Compound & Space group & System & Method & Remark & Result \\
\hline
scandium trialuminide (Al$_3$Sc) & Pm-3m & random substitution of aluminum by copper, Al-site fraction 4%, overall site fraction 2.9/100 & r²SCAN on PBEsol geometries & - & DOS at E$_F$ 0.30 states/(eV atom) \\
gaseous Ge(hmds)(OH) & - & name: (bis(trimethylsilyl)amido)(hydroxo)germanium & ωB97M-V without VV10//ωB97X-D3(BJ) & not checked against measurements & static electronic polarizability (α$_{xx}$ + α$_{yy}$ + α$_{zz}$)/3 24.4 Å^3 \\
elementary step Al(CH$_3$)$_3$* → Al(CH$_3$)$_2$* + CH$_3$* on Mo(110) at an O precoverage of 6.2 nm⁻² & - & A = 1.12 nm² & harmonic transition-state theory on r²SCAN+rVV10//rev-vdW-DF2 & the same calculation in rev-vdW-DF2 missed its lab check on clean surfaces' barriers; an adsorbed state may be short-lived; may be too fast, as any rise to the separated fragments isn't counted & lg(k$_{fwd}$/s⁻¹) at 200 °C 12.3; lg(k$_{fwd}$/s⁻¹) at 300 °C 12.4; lg(k$_{fwd}$/s⁻¹) at 400 °C 12.5 \\
c-boron nitride & - & ($\mathrm{O_{N}}$–$\mathrm{V_{N}}$) defect complex, charge +1, spin 1/2, about Cs symmetry, nucleus: N with 4 B at 1.54 to 1.56 Å, 2.54 Å from the atom with the most spin, mean of 2 alike & r²SCAN on HSE06 geometries & this charge is never the stable one; in a test radical the isotropic part was over 25% off the all-electron value & a$_{iso}$(¹⁴N) 14.2 MHz; nitrogen-14 anisotropic hyperfine parameter (A∥ − a)/2 2.09 MHz \\
SiH$_2$I$_2$ adsorbed on (100)-oriented, Co/Si-terminated CoSi after prior adsorption of 5.1 I atoms per nm² & - & A = 1.17 nm² & rev-vdW-DF2 & this method missed its lab check on clean surfaces; it may split as it lands; an adsorbate has partly split; an adsorbed state may be short-lived; the search may have missed a lower arrangement of the layer; it binds differently on the clean surface & adsorption energy relative to that on the clean surface (positive = destabilized) 2.12 eV \\
amorphous Ga-Zn oxide (Ga:Zn = 5:1) & - & Ga atom (bonded to 4 O; 3.09 Å from the defect) at an O vacancy (charge +2; the missing O was bonded to 3 Ga; nearest metals Ga at 2.2 Å, Ga at 2.4 Å, Ga at 2.5 Å, Ga at 2.5 Å and Ga at 2.8 Å) & HSE06 on r²SCAN geometries & such values missed their lab check; a learned potential made the glass; includes a lasting rearrangement of the glass & C_Q (e²qQ/h) of ⁷¹Ga 14.6 MHz \\
monoclinic (P21/c) Hf0.5Zr0.5O2 with Y on 6.25% of the cation sites and P on 6.25% of the cation sites & - & stress-free, one quasi-random Hf14Zr14Y2P2O64 cell & r²SCAN+rVV10 & not checked against measurements & shortest edge length of the pseudo-cubic unit cell 5.166 angstrom; pseudocubic lattice parameter b$_{pc}$, with a$_{pc}$ ≤ b$_{pc}$ ≤ c$_{pc}$ 5.171 angstrom; length of the longest pseudocubic cell edge 5.364 angstrom \\
Cl–Si(111) (one Si–Cl bond per top-layer atom) & - & surface Si atom (bonded to 3 Si, and to F of the adsorbate; 5.4 Å below the adsorbate-free surface's top heavy atom) beside reacted XeF2 (split into Xe (with no bond to the surface) and 2 × F (on Si)), coverage 0.87 × 10¹⁴ cm⁻² & r²SCAN on r²SCAN+rVV10 geometries & other products may be lower & Bader charge on Si in the ground state 0.44 e; final-state Bader charge of Si, including the core-hole charge -0.42 e \\
aqueous Zr(OH)F$_2$-OZr(OH)$_3$ + H$_2$O$_2$ reaction (Zr–O cleaved, etchant O–O bond preserved, ZrO$_2$ cluster model) & - & 3 added explicit waters, c(etchant) = 1 mol/L, via initial addition of the new group to the metal & ωB97M-V/SMD//B3LYP-D4 & this method missed its lab check; includes the metal's uptake of water; the metal may hold too few waters; forms with a further bridge, which can be much lower, were left out & ΔG‡ of TS4 (Zr–O bond scission) measured from the separated reactants at 25 °C -61.2 kJ/mol; ΔG of the product complex vs. separated reactants (25 °C) -88.1 kJ/mol \\
adsorbed Ni atom on suspended monolayer GeSe with the puckered, black-phosphorus-like structure & - & - & r²SCAN+rVV10 with spin–orbit coupling & depends on the cell's size; an unsure charge correction; such values missed their lab check & (+2/+1) charge transition level above the VBM -0.52 eV; (+2/+1) charge transition level below the CBM 2.09 eV; (+2/+1) transition level referenced to vacuum -5.49 eV \\
clean anatase-TiO$_2$(101) slab & - & Ta atom (in C8H24N4Ta; bonded to 4 N, and to 3 O of the surface) of the adsorbed product of the step Ta(NMe2)5 → Ta(NMe2)4* + NMe2*, coverage 0.86 × 10¹⁴ cm⁻² & r²SCAN+rVV10 & the product may have lower forms & minimum Ta–N bond length 2.02 angstrom; longest Ta-N bond distance 2.32 angstrom; distance from Ta to the nearest surface O atom 1.96 angstrom; d$_{max}$(Ta–O) to the surface 2.46 angstrom; Δz above the uppermost heavy atom of the adsorbate-free surface 1.2 angstrom \\
the reaction SiH3Cl* → SiH3* + Cl* on Si-terminated NbSi2(10-12) precovered with 9.1 Cl per nm² & - & 1.53 nm² cell & harmonic transition-state theory on r²SCAN+rVV10//rev-vdW-DF2 & the same calculation in rev-vdW-DF2 missed its lab check on clean surfaces' barriers; the surface itself rearranges; the layer rearranges into a lower form than its reference; an adsorbed state may be short-lived; the layer has a lower arrangement that the search missed; the barrier may be too high, as the path starts above the reactants' lowest state; counts from the reactant's rearranged layer; the top may be too high, as its layer is in a higher form than the reactant's; the search may have missed a lower arrangement of the layer; may include a further rebuilding of the surface & lg(k$_{fwd}$/s⁻¹) at 200 °C -20.1; lg(k$_{fwd}$/s⁻¹) at 300 °C -14.7; lg(k$_{fwd}$/s⁻¹) at 400 °C -11.0 \\
Al$_7$BN$_8$ & Cm & $\mathrm{Cd_{Al}}$ defect, alloy with ordered site occupancy, 4b crystallographic site with 4 adjacent nitrogen atoms, 1.90 Å away on average & G₀W₀@r²SCAN + r²SCAN relaxation energies & an unsure finite-size correction; the host's gap may be too narrow; not converged with the cell's size; not checked against measurements & (+3/+2) charge transition level above the VBM 0.47 eV \\
amorphous multicomponent oxide with In, Ga and Zn cations in a mole ratio of 1:1:2 & - & O atom (bonded to 1 In, 1 Ga and 2 Zn; to 1 Ga and 2 Zn without the defect; 1.99 Å from the defect) at an O vacancy (charge +2; the missing O was bonded to 2 In and 2 Zn; nearest metals Zn at 1.8 Å, In at 2.3 Å, In at 2.3 Å, Zn at 2.8 Å and Ga at 3.3 Å) & DFT-r2SCAN & such values missed their lab check; a learned potential made the glass & ¹⁷O C_Q -3.89 MHz; quadrupolar asymmetry 0.84 \\
rutile tin dioxide & - & $\mathrm{Cd_{Sn}}$ defect, total spin moment of 1 μB in the -1 charge state and 0 μB in the -2 charge state & DFT-HSE06 & such barriers missed their lab check, and real ones can be far lower & classical thermal barrier for electron capture from the 1D configuration-coordinate model, starting charge state -1 0.28 eV; Marcus activation energy for electron capture by the defect in charge state -1 0.34 eV; Marcus barrier height for hole trapping at the defect with charge -2 0.17 eV \\
hexagonal La2O3 & P-3m1 & N on O's site next to N on O's site, charge -1, spin 1/2, on the O site with 6 La at a mean 2.73 Å and the O site with 4 La at a mean 2.39 Å, about Cs symmetry & r²SCAN on HSE06 geometries & this charge is never the stable one & summed spin population Σρ(La) 0.04 electrons; summed spin population Σρ(N) 0.91 electrons; summed spin population Σρ(O) 0.06 electrons \\
the reactant complex of the gas-phase abstraction Ta((CH3)3CN)(N(CH3)2)3 + OH → Ta((CH3)3CN)(CH3NCH2)(N(CH3)2)2 + H2O & - & doublet & PBE0-D3(BJ)//ωB97X-D3(BJ) & not checked against measurements & ΔH(298 K) relative to separated reactants -207.9 kJ/mol \\
amorphous In-Ga-Zn oxide (In:Ga:Zn = 2:1:3) & - & Zn atom (bonded to 4 O at 1.90 to 2.06 Å), defect-free, quenched sample 4 & DFT-r2SCAN & such values missed their lab check; a learned potential made the glass & ⁶⁷Zn quadrupolar coupling constant C_Q 11.3 MHz; quadrupolar asymmetry 0.72 \\
4H-silicon carbide & P6$_3$mc & ($\mathrm{Ge_{Si}}$–$\mathrm{H_{i}}$) defect complex, quasi-cubic (k) Si site, total magnetic moment 0 μB for q = +1 and 1 μB for q = 0, metastable configuration for q = +1 & DFT-r2SCAN & one charge is never the lowest (negative U); this method missed its lab check & (+1/0) charge transition level above the VBM 1.89 eV; (+1/0) charge transition level below the CBM 0.71 eV \\
180° domain wall on the (010) plane of Pca2_1 Hf$_{0.833}$La$_{0.083}$Ta$_{0.083}$O$_2$ & - & tetragonal distortion pattern preserved across the wall, polar layers aligned, single random configuration of 216 sites & r²SCAN+rVV10 & - & single-domain lattice parameter a 5.269 angstrom; lattice constant b (of a single domain) 5.062 Å; c$_{single}$-domain 5.092 angstrom \\
amorphous In-Ga-O with In:Ga = 1:1 & - & O atom (bonded to 2 In and 1 Ga; 2.71 Å from the defect) at an O vacancy with one H 3.4 Å away (charge -1; as H on metal; the missing O was bonded to 3 In and 1 Ga; the metals nearest to the vacant site are In at 1.5 Å, In at 2.0 Å, Ga at 2.2 Å, In at 3.3 Å and Ga at 3.6 Å) & LAK on r²SCAN geometries & such values missed their lab check; a learned potential made the glass; metals trap two of the electrons, and in HSE06 such forms are almost never as stable as charge +1 & ¹⁷O C_Q 3.68 MHz \\
alpha-gallium nitride & - & ($\mathrm{Mn_{Ga}}$–$\mathrm{N_{i}}$) defect complex, charge -1, spin 2, about Cs symmetry, nucleus: Ga with 4 N at 1.92 to 1.96 Å, 3.19 Å from the atom with the most spin, mean of 2 alike & DFT-HSE06 & the isotropic part lacks core polarization & principal value of A(⁶⁹Ga) closest to zero 10.3 MHz; gallium-69 hyperfine parameter along the principal axis of second-strongest coupling 11.0 MHz; largest-magnitude principal value of the ⁶⁹Ga hyperfine tensor 12.9 MHz \\
the aqueous cleavage of the Sn-O bond of Sn(CH3)(OH)2-OSn(OH)2CH3 (a cluster model of a tin-oxo resist) by two HF & - & 3 further explicit waters, etchant at 1 mol/L, its parts already together, a path on which the metal first binds the new group & LC-ωPBE-D3(BJ)/SMD//B3LYP-D4 & this method missed its lab check; includes the metal's uptake of water; the metal may hold too few waters; forms with a further bridge, which can be much lower, were left out & first transition-state free energy with respect to infinitely separated reactants (tin–fluorine bond formation and hydrogen transfer, 25 °C) -14.9 kJ/mol; ΔG of the first intermediate (bond unbroken, new non-aqua ligand on the metal) vs. separated reactants at 25 °C -59.7 kJ/mol; Gibbs free energy of TS2 (Sn–F bond formation with H transfer) relative to the separated reactants at 25 °C -41.6 kJ/mol; second-intermediate free energy referenced to the free reactants (bond not yet broken, entering group other than water bonded to the metal, 25 °C) -81.9 kJ/mol; G$_{rel}$ of the 3rd TS (Sn-O bond-breaking step, T = 25 °C, zero at isolated reactants) -44.4 kJ/mol \\
amorphous multicomponent oxide with In, Ga and Zn cations in a mole ratio of 2:1:1 & - & Zn atom (bonded to 4 O; to 5 O without the defect; 3.02 Å from the defect) at interstitial H (charge -1; as a hydroxyl; nearest metals Zn at 2.4 Å, Zn at 2.4 Å, Ga at 2.8 Å, In at 2.9 Å and Ga at 3.0 Å) & DFT-r2SCAN & such values missed their lab check; a learned potential made the glass; it may ionize in a larger cell; metals trap two of the electrons, and in HSE06 such forms are almost never as stable as charge +1 & ⁶⁷Zn quadrupolar coupling constant C_Q -19.2 MHz; quadrupolar asymmetry 0.11 \\
Ni2Al3 & P-3m1 & Cu migration by the vacancy mechanism, on Ni's site, paired with a vacancy of Ni & DFT-r2SCAN & - & net Bader charge of the Cu atom in the transition state -2.17 e; local magnetic moment on Cu in the transition state 0 μ_B; transition-state relaxation volume 7.0 Å^3; minimum Cu-Al distance at the transition state 2.40 angstrom; minimum Cu-Ni distance at the transition state 2.67 angstrom \\
an α-In2Se3-type monolayer of Ga2Se2Te (Se-Ga-Te-Ga-Se from the bottom) & - & relaxed from a polar start, fourfold metal below and sixfold above & HSE06 on r²SCAN+rVV10 geometries & not checked against measurements; the polar form is unstable; another form is lower than the polar one & perpendicular 2D polarization P$_⊥$ (positive from bottom to top) -9.98 pC/m; electrostatic potential jump across the slab, top minus bottom vacuum -1.127 V \\
diffusion of the interstitial H in bulk CoSi2 & - & - & RPBE & the same calculation in r2SCAN missed its lab check & E$_{mig}$ 0.21 eV \\
amorphous Ga-Zn-O with Ga:Zn = 1:2 & - & O atom (bonded to 1 Ga and 2 Zn; 3.22 Å from the defect) at an O vacancy with one H 2.4 Å away (charge -1; as H on metal; the missing O was bonded to 1 Ga and 3 Zn; the metals nearest to the vacant site are Zn at 1.6 Å, Ga at 1.8 Å, Zn at 2.0 Å, Zn at 2.5 Å and Zn at 3.5 Å) & DFT-r2SCAN & not checked against measurements; a learned potential made the glass; metals trap two of the electrons, and in HSE06 such forms are almost never as stable as charge +1; without the cell's charged background, about 0.2 eV higher per unit of positive charge; with the core hole its sign may differ & initial-state oxygen 1s core-electron binding energy minus its mean value in the film without defects 0.21 eV; defect-induced initial-state shift in the O 1s binding energy of the same atom -0.16 eV \\
the gas-phase protolysis Si(OCH3)(OH)3 + H2O → Si(OH)4 + CH3OH & - & - & ωB97M-V//ωB97X-D3(BJ) & - & κ$_{Eckart}$ (highest TS, 100 °C) 1.7; κ$_{Eckart}$ (highest TS, 200 °C) 1.4; κ$_{Eckart}$ (highest TS, 300 °C) 1.2; κ$_{Eckart}$ (highest TS, 400 °C) 1.2 \\
clean Ir(111) & - & ordered monolayer of the thiol C6H5F9S (R-SH → RS* + ½ H2, R = 1H,1H,2H,2H-perfluorohexyl), 2.24 molecules/nm², 1 per cell & r²SCAN+rVV10 on rev-vdW-DF2 geometries & this kind of calculation missed its lab check; such changes were mostly too negative & work function shift relative to the uncoated surface -0.46 eV \\
the fourth transition state in the aqueous cleavage of the Si-N bond of Si(NH2)2F-N(SiH3)2 (a cluster model of silicon nitride) by water (helped by NH3) & - & 3 further explicit waters, etchant at 1 mol/L, associative path; at this point: H transfer & B3LYP-D4/C-PCM & - & r(Si–N_leaving) 1.756 angstrom; imaginary frequency magnitude 970 1/cm \\
tantalum hemicarbide (Ta$_2$C) & P-3m1 & $\mathrm{O_{i}}$ defect, a further low-energy site, O surrounded by 6 Ta and 2 C, offset 2.17 Å from the closest undisplaced Ta position & DFT-r2SCAN & - & minimum O-Ta distance 2.18 angstrom; minimum O-C distance 2.58 angstrom \\